DFT results

Calculations on Ta(110) with Au on 1/4 of the lattice sites of the first layer with r2SCAN+rVV10 (remark: the added element's arrangement is assumed) yield an ε_d − E_F of surface-layer Au of -4.72 eV and an ε_d − E_F of surface-layer Ta of 1.01 eV.